DFT results

Mn₃Fe₆Co₂Ni₄ in No. 2 by N12 (remark: doubtful: it includes the strain energy of another functional's geometry) -> ΔH_mix relative to MnFe₂Co₂ (R-3m) and MnFe₂Ni₂ (R-3m) -2.534 meV per atom